Computed values

[SCAN+rVV10] Sc2Au3Ag [#99], (110) face, film thickness 12.4 Å: work function Φ = 4.37 eV